Simulation summary

Within BEEF-vdW on rescaled rev-vdW-DF2 geometries, atomic chlorine incorporated interstitially just below the Si-terminated (10-12) facet of NbSi₂ (Cl coverage of 1.0 atoms/nm², most favorable site at most 2.15 Å beneath the surface) (remark: the same calculation in rev-vdW-DF2 missed its lab check on pure metals; a host atom moved far off its site; metastable, as a structure with a displaced host atom lies over 1 eV lower; reference state: a host atom moved far off its site) is found to have an energy relative to the adsorbed state Cl* of 6.84 eV.